Calculations on an O atom (bonded to 2 Ga and 1 Zn; 3.84 Å from the defect) at an O vacancy holding two H (charge +2; as one H on metal and a hydroxyl; the missing O was bonded to 2 In and 2 Ga; nearest metals Ga at 1.8 Å, Ga at 2.2 Å, In at 2.4 Å, In at 2.5 Å and Zn at 3.5 Å) in amorphous In-Ga-Zn oxide (In:Ga:Zn = 4:2:3) with HSE06 on r2SCAN geometries (remark: such values missed their lab check; a learned potential made the glass) yield a C_Q(¹⁷O) of 4.45 MHz.
Calculations on an O atom (bonded to 1 In and 3 Zn; 2.74 Å from the defect) at an O vacancy holding two H (charge +2; as one H on metal and a hydroxyl; the missing O was bonded to 2 In and 2 Zn; nearest metals Zn at 1.9 Å, In at 2.0 Å, In at 2.3 Å, Zn at 3.0 Å and Zn at 3.5 Å) in amorphous indium zinc oxide with an atomic In:Zn ratio of 1:2 with r²SCAN (remark: such values missed their lab check; a learned potential made the glass) yield a C_Q(¹⁷O) of -2.47 MHz and a quadrupolar asymmetry parameter η$_{Q}$ of 0.87.
Calculations on an O atom (neighbours Ga at 1.86 Å (which has 3 O), In at 2.10 Å (6 O), In at 2.25 Å (6 O); 2.81 Å from the defect) at interstitial H (charge -1; as H on metal; nearest metals Ga at 1.6 Å, Zn at 2.9 Å, Ga at 3.2 Å, In at 3.2 Å and Ga at 3.3 Å) in InGaZnO$_{4}$ (amorphous) with LAK on r2SCAN geometries (remark: such values missed their lab check; a learned potential made the glass; usually not the lowest form at this charge) yield a C_Q(¹⁷O) of 4.98 MHz and a quadrupolar asymmetry parameter η$_{Q}$ of 0.30.
With r2SCAN with semicore states, we obtain for an O atom (bonded to 3 Ga at 1.81 to 2.18 Å) in amorphous gallium zinc oxide with an atomic Ga:Zn ratio of 5:1 (defect-free quenched configuration #2) (remark: such values missed their lab check; a learned potential made the glass) a C_Q(¹⁷O) of -4.75 MHz.
Calculations on an O atom (bonded to 1 In, 1 Ga and 1 Zn at 1.78 to 2.13 Å) in amorphous In-Ga-Zn oxide (In:Ga:Zn = 2:1:1) (defect-free, quenched sample 7) with LAK on r2SCAN geometries (remark: such values missed their lab check; a learned potential made the glass) yield a C_Q(¹⁷O) of 3.49 MHz.
With r²SCAN, we obtain for an O atom (bonded to 2 In, 1 Ga and 1 Zn at 1.92 to 2.25 Å) in non-crystalline In–Ga–Zn oxide with [In]:[Ga]:[Zn] = 5:1:6 (defect-free quenched configuration #2) (remark: such values missed their lab check; a learned potential made the glass; the sign means little, as η is near 1) a C_Q(¹⁷O) of 2.86 MHz and a quadrupolar asymmetry parameter η$_{Q}$ of 0.97.
Calculations on an O atom (bonded to 1 Ga and 3 Zn at 1.87 to 2.12 Å) in non-crystalline In–Ga–Zn oxide with [In]:[Ga]:[Zn] = 1:3:2 (defect-free quenched configuration #4) with r²SCAN (remark: such values missed their lab check; a learned potential made the glass) yield a C_Q(¹⁷O) of 1.78 MHz and a quadrupolar asymmetry parameter η$_{Q}$ of 0.66.
With r²SCAN, we obtain for an O atom (bonded to 2 In and 1 Ga; 3.73 Å from the defect) at interstitial H (charge -1; as a hydroxyl; nearest metals Ga at 2.3 Å, In at 2.7 Å, Ga at 2.9 Å, In at 2.9 Å and Ga at 2.9 Å) in amorphous In-Ga-Zn oxide (In:Ga:Zn = 2:2:1) (remark: such values missed their lab check; a learned potential made the glass; metals trap two of the electrons, and in HSE06 such forms are almost never as stable as charge +1) a C_Q(¹⁷O) of 4.53 MHz and a quadrupolar asymmetry parameter η$_{Q}$ of 0.51.
Calculations on an O atom (bonded to 2 Ga and 1 Zn; 2.87 Å from the defect) at interstitial H (charge +1; as a hydroxyl; nearest metals Zn at 2.4 Å, In at 2.6 Å, Ga at 2.6 Å, In at 2.7 Å and In at 2.8 Å) in non-crystalline In–Ga–Zn oxide with [In]:[Ga]:[Zn] = 10:1:1 with HSE06 on r2SCAN geometries (remark: such values missed their lab check; a learned potential made the glass) yield a C_Q(¹⁷O) of 4.60 MHz.
With r²SCAN, we obtain for an O atom (bonded to 3 In and 1 Zn; 3.04 Å from the defect) at an O vacancy holding two H (charge 0; as two H on metals; the missing O was bonded to 2 In and 1 Zn; nearest metals Zn at 1.9 Å, In at 2.0 Å, In at 2.1 Å, In at 3.1 Å and In at 3.4 Å) in amorphous In-Zn oxide (In:Zn = 1:1) (remark: such values missed their lab check; a learned potential made the glass; includes a lasting rearrangement of the glass; the sign means little, as η is near 1) a C_Q(¹⁷O) of 1.77 MHz and a quadrupolar asymmetry parameter η$_{Q}$ of 1.
With HSE06 on r2SCAN geometries, we obtain for an O atom (bonded to 3 Ga; 2.57 Å from the defect) at an O vacancy (charge 0; the missing O was bonded to 3 Ga; nearest metals Ga at 1.2 Å, Ga at 1.9 Å, Ga at 2.5 Å, Ga at 3.3 Å and Ga at 3.4 Å) in Ga$_{2}$O$_{3}$ (amorphous) (remark: such values missed their lab check; a learned potential made the glass; includes a lasting rearrangement of the glass) a C_Q(¹⁷O) of -6.13 MHz.
With LAK on r2SCAN geometries, we obtain for an O atom (bonded to 2 In and 2 Zn; 3.09 Å from the defect) at an O vacancy (charge 0; the missing O was bonded to 1 In and 3 Zn; nearest metals In at 1.6 Å, Zn at 1.8 Å, Zn at 2.3 Å, Zn at 2.4 Å and Ga at 3.6 Å) in amorphous In-Ga-Zn oxide (In:Ga:Zn = 1:1:2) (remark: such values missed their lab check; a learned potential made the glass) a C_Q(¹⁷O) of -2.74 MHz.